Simulation summary

We ran r2SCAN+U on CaSnVO5 in C2/c, #15 and found that its volumetric mass density is 4.60 g/cm^3. When Ba3TiTa4O15 in Pc, #7 is calculated with DFT (r2SCAN), the volumetric mass density is 7.50 g/cm^3.